When Cu$_2$MnSnTeSe$_3$ in Cm is calculated with r²SCAN+rVV10, the Sn 5p orbital occupancy per atom is 2.1, the Te 5s orbital occupancy per atom is 1.8, the occupied Te 5s band center relative to the valence band maximum is -11.71 eV, the Te 5p orbital occupancy per atom is 4.6, the occupied Te 5p band center relative to the valence band maximum is -3.16 eV and the Se 4p orbital occupancy per atom is 4.8.